Calculations on Ba$_2$YSbO$_6$ [R$\bar{3}$] with r2SCAN yield a CBM effective mass of 0.43 m_0. With HSE06, we obtain for gallium vanadate (GaVO$_4$) [F$\bar{4}$3m] (remark: doubtful) a CBM effective mass of 5.10 m_0. With r2SCAN+SOC, we obtain for CsCu$_3$SSe [P3m1] a CBM effective mass of 0.57 m_0. Calculations on barium metatantalate (BaTa$_2$O$_6$) [P$\bar{3}$1m] with mBJ (remark: doubtful) yield a CBM effective mass of 4.52 m_0.